DFT results

When HgZn3Se2Te2 (space group P3m1) (+3% biaxial strain in the (0001) plane) is calculated with PET-OMAD-S (machine-learned potential), the energy relative to the unstrained structure is 11.75 meV atom⁻¹ and the mean in-plane stress (negative in compression) is 2.297 GPa.
When In2GaAlSe6 (space group #146) (+2.25% uniaxial strain along [0001]) is calculated with PBEsol, the unit-cell parameter a is 6.617 Å, the length of lattice vector c is 18.46 Å, the mass per unit volume is 5.695 g/cm^3, the mean nearest-neighbour distance is 2.579 Å, the smallest first-neighbour distance of gallium is 2.564 Å and the d_max from Ga to its first coordination shell is 2.629 Å.